Simulation summary

scalar-relativistic r²SCAN gives an isolated neutral Ne–Sr atom pair (best candidate found for the electronic ground state) a ΔE from the lowest to the next-lowest electronic configuration found at R = 0.25 Å of 0.56 eV, a ΔE from the lowest to the next-lowest electronic configuration found at R = 0.3 Å of 0.59 eV, a ΔE from the lowest to the next-lowest electronic configuration found at R = 0.35 Å of 0.85 eV, a ΔE from the lowest to the next-lowest electronic configuration found at R = 0.4 Å of 0.84 eV, a ΔE from the lowest to the next-lowest electronic configuration found at R = 0.45 Å of 0.83 eV and a ΔE from the lowest to the next-lowest electronic configuration found at R = 0.5 Å of 0.82 eV.
PBE0-D3(BJ)//ωB97X-D3(BJ) predicts that the gas-phase oxidative addition Ir(acac)(CO) + CH3CH2I → Ir(C2H5)(acac)I(CO) (acac: acetylacetonate) (remark: the same calculation in ωB97M-V missed its lab check on transition metals' reaction enthalpies) has an enthalpy of reaction at 298 K of -239.7 kJ mol⁻¹.
r²SCAN gives an O atom (bonded to 2 In, 1 Ga and 1 Zn; 2.62 Å from the defect) at interstitial H (charge -1; as H on metal; nearest metals Zn at 1.7 Å, In at 1.9 Å, Zn at 2.3 Å, In at 2.7 Å and In at 3.3 Å) in amorphous indium gallium zinc oxide with an atomic ratio of In:Ga:Zn = 3:1:1 (remark: not checked against measurements; a learned potential made the glass; usually not the lowest form at this charge; includes a lasting rearrangement of the glass; without the cell's charged background, about 0.2 eV higher per unit of positive charge; with the core hole its sign may differ) an initial-state O 1s core-level shift (CLS) from the mean O binding energy in the defect-free film of 0.70 eV and an O 1s binding energy shift in the initial-state approximation, relative to the same atom without the defect of -0.11 eV.
rev-vdW-DF2//r²SCAN+rVV10 gives the removal of one surface atom as IrF4(g) on Ir(111) surface carrying 11.8 adsorbed fluorine atoms per nm², with no termination before adsorption (0.76 nm² surface cell) (remark: not checked against measurements; an upper bound) a ΔE_removal at the most favorable site found, with any ligands drawn from the surface of 4.36 eV.
DD-r²SCAN gives Mg on Si's site in alpha-quartz SiO2 [P3221] (net spin 0 μB at charge 0 and 1 μB at charge -1) (remark: it has rearranged away from the named sites; a lower electronic state was found; one vibration describes it poorly; from an extrapolated curve; such barriers missed their lab check, and real ones can be far lower) a classical electron capture barrier at charge 0 from the configuration coordinate diagram of 0.05 eV.
PBEsol predicts that Cu_Al at the Σ3 (112)[1-10] STGB in CsCl-type IrAl (one segregated atom for every 0.88 nm² of boundary) (remark: not checked against measurements) has a Rice-Wang embrittlement energy per solute atom, signed negative for embrittlers and positive for cohesion enhancers, solute at its lowest-energy site on either fracture surface of 0.98 eV.
HSE06 at r²SCAN's lattice gives the vacancy-carbon pair (Vac_O–C_O) in monoclinic HfO₂ (charge +4, at a 4-fold site of O and a 3-fold site of O, C1 symmetry, local vibrational mode: the only one) (remark: its lab check passed, but had no case like this) a harmonic vibrational wavenumber of 968 cm-1.
ωB97X-D3(BJ) gives the gas-phase abstraction Ru(C2H5)Cp(CO)2 + Cl → Ru(C2H4)Cp(CO)2 + HCl an entropy of reaction at 298 K and 1 bar of 34.3 J/(mol K) and a ZPE contribution to the enthalpy of reaction of -21.1 kJ mol⁻¹.
transition-state theory on HSE06-D3(BJ)//r²SCAN+rVV10 predicts that the reaction C2H3O2* + H* → AcOH at a full inhibitor layer of acetic acid (bound by AcOH + OH* → C2H3O2* + H2O; 3.4 per nm²) on a-WO₃ with 4.1 OH/nm² (W native oxide model) (1.46 nm² supercell) (remark: r2SCAN+rVV10 missed its lab check on layers' densities and losses; a higher saddle may lie on the way; one patch of a glass that a learned potential made) has an Arrhenius activation energy of the forward reaction at 250 °C of 0.82 eV, a log10 k_fwd (k_fwd in s⁻¹) at 250 °C of 4.6 and a common logarithm of the rate coefficient for the reverse process (per second) at 250 °C of 12.1.
scalar-relativistic ωB97M-V gives an isolated neutral Cu–Ir atom pair (lowest electronic state found, relative to the separated-atom limit) (remark: not checked against measurements; lacks spin-orbit coupling, which matters here) an E_int at R = 1 Å of 156.4 eV, an E_int at R = 1.1 Å of 95.93 eV, an E_int at R = 1.2 Å of 59.09 eV, an E_int at R = 1.3 Å of 36.42 eV, an E_int at R = 1.4 Å of 22.33 eV and an E_int at R = 1.5 Å of 13.46 eV.
DD-RSH-CAM gives substitutional niobium on the hafnium site (Nb_Hf) in tetragonal HfSiO₄ [I4₁/amd] (remark: this method missed its lab check on levels) an emission FWHM at 300 K for hole capture in charge state 0 of 0.74 eV.
r²SCAN+rVV10//rev-vdW-DF2 gives MoOCl(ads) on Mo₃Si(110) with Si termination (remark: the same calculation in rev-vdW-DF2 missed its lab check) an Ead (negative = bound) of -5.09 eV and a formation energy taking Mo(s), HCl(g), H₂O(g) and H₂(g) as the reference states of -1.82 eV.
HSE06 on r²SCAN geometries gives a Zn atom (bonded to 4 O; 3.28 Å from the defect) at an O vacancy holding one H (charge -1; as H on metal; the missing O was bonded to 1 In and 2 Zn; nearest metals Zn at 1.9 Å, Zn at 2.3 Å, Zn at 2.9 Å, In at 2.9 Å and Zn at 3.3 Å) in amorphous indium gallium zinc oxide with an atomic ratio of In:Ga:Zn = 1:1:2 (remark: such values missed their lab check; a learned potential made the glass; it may ionize in a larger cell; metals trap two of the electrons, and in HSE06 such forms are almost never as stable as charge +1; includes a lasting rearrangement of the glass) a ⁶⁷Zn quadrupole coupling C_Q (eQV_zz/h) of 16.4 MHz.
HSE06 predicts that substitutional iridium on the gallium site (Ir_Ga) in wurtzite GaN (total magnetization (μB): 2 for q = 0, 3 for q = -1) (remark: such values missed their lab check) has a relaxation energy in charge state 0, from the equilibrium geometry of charge state -1 of 0.66 eV, an electron–phonon coupling strength (Huang–Rhys factor) in charge state 0, from the geometry of charge state -1 of 21, an effective phonon energy at charge 0, 0/-1 configuration coordinate of 27 meV, a relaxation energy in charge state -1, from the equilibrium geometry of charge state 0 of 0.66 eV, an electron–phonon coupling strength (Huang–Rhys factor) in charge state -1, from the geometry of charge state 0 of 21 and an effective phonon energy at charge -1, 0/-1 configuration coordinate of 26 meV.
rev-vdW-DF2//r²SCAN+rVV10 predicts that the reaction H2 → H* + H* on clean (110) surface of tungsten (1.13 nm² supercell) (remark: r2SCAN+rVV10 missed its lab check on barriers) has an ETS relative to the separated reactants of -0.38 eV.
r²SCAN gives Mo_i in amorphous HfAl₂O₅ (q = 0, mean over supercells) (remark: a learned potential made the glass) an atoms-in-molecules charge of Mo in the pre-migration state of 0.81 e, a total magnetic moment in the initial state of migration of 1 Bohr magnetons, a minimum Mo–neighbour separation at the beginning of the migration path of 2.11 Å and a glass strain energy at the initial minimum of the migration path of 2.12 eV.
rev-vdW-DF2//r²SCAN+rVV10 predicts that CF₄ adsorbed on amorphous Si₃N₄ with 4.3 NH₂ and 4.3 NH per nm² (adsorbed without dissociation, 0.86/nm²) (remark: not checked against measurements; one small patch, and a learned potential made the glass; the surface is metastable, as it has a lower form) has an energy of adsorption, negative when adsorption is favorable of -0.19 eV.
r²SCAN+rVV10 predicts that a surface O atom (bonded to 2 H and Zr; donating an H bond to O; 0.9 Å above the adsorbate-free surface's top heavy atom) beside reacted CF3COOH (split into C2F3O2 (on Zr) and H (on O)) on (-111)-oriented monoclinic ZrO₂ after surface hydroxylation (4.5 × 10¹⁴ OH/cm² in bridging sites) (adsorption density 0.75 nm⁻²) (remark: other products may be lower) has a shortest O–H bond length of 0.97 Å, a max. O-H bond distance of 0.99 Å, an interatomic distance between bonded O and Zr atoms of 2.29 Å and a H···A contact length of the donated hydrogen bond (A = O) of 1.79 Å.
HSE06-D3(BJ)//r²SCAN+rVV10 predicts that the reaction Al* + 3 F* + 2 SiH4(g) → AlH2F(g) + 2 SiH3F(g) at the added Al atom (originally bonded to 5 F) on α-AlF₃(01-12) with one extra AlF₃ formula unit (1.92 nm² surface cell) (remark: r2SCAN+rVV10 missed its lab check on which materials etch) has an overall reaction energy per removed atom of 4.30 eV.
optB88-vdW//rev-vdW-DF2 gives the reaction CH3C(CH)CH3* → CH3C(C)CH3* + H* on Al-terminated Al3Ti(110) (remark: not checked against measurements) a reaction energy for separately adsorbed reactants and products of 0.12 eV.
r²SCAN+rVV10 on rev-vdW-DF2 geometries gives an ordered monolayer of the alkene C20H40 (Si-H* + R-CH=CH2 → Si-CH2CH2R*, R = octadecyl) on Si(100)-(2×1), with one H on each dimer atom (3.38 molecules per nm², 2 per cell) (remark: not checked against measurements) a reaction energy per molecule relative to the uncoated surface and gas-phase molecules (negative = favorable) of -3.00 eV.
r²SCAN + harmonic transition-state theory gives a regular Si-O bond near the interface of HfO2/SiO2 on Si0.75Ge0.25(001) strained to Si (0.5 Å into the amorphous SiO2 from interface 1, the upper (001) face of Si0.75Ge0.25 against SiO2, total charge 0, reaction: Si-O + H2 → Si-H + H-O) (remark: one path at one site in one model; may include a change elsewhere in the stack; only H's modes are counted; no tunnelling; not checked against measurements) a H/D KIE for the reverse step at 125 °C of 4.1 and a H/D KIE for the reverse step at 400 °C of 2.6.
RPBE + a Boltzmann size-effect model gives L12 Zr₃Al (Fuchs–Sondheimer p = 0, no grain-boundary scattering, averaged over orientations) (remark: not checked against measurements; its bulk resistivity comes from a calculation that missed its lab check) a ρ(295 K) of a square wire, w = h = 5 nm of 63.3 micro-ohm cm, a ρ(295 K) of a square wire, w = h = 10 nm of 48.4 micro-ohm cm, a ρ(295 K) of a square wire, w = h = 20 nm of 41.2 micro-ohm cm and a ρ(295 K) of a square wire, w = h = 50 nm of 37.2 micro-ohm cm.
HISS gives (O₂)_i in amorphous In–Ga–Zn–O (In:Ga:Zn = 2:1:3) (at a site beside a void where it rests at charge 0 as a triplet O2 molecule, with O bonded to Zn at 2.32 Å, and O bonded to Zn at 2.35 Å) (remark: a learned potential made the glass; not checked against measurements, and a related check on crystals missed; one site in one model; includes a lasting rearrangement of the glass) a (0/2-) defect level below the bottom of the conduction band of 1.36 eV and a (0/1-) defect level below the bottom of the conduction band of 1.42 eV.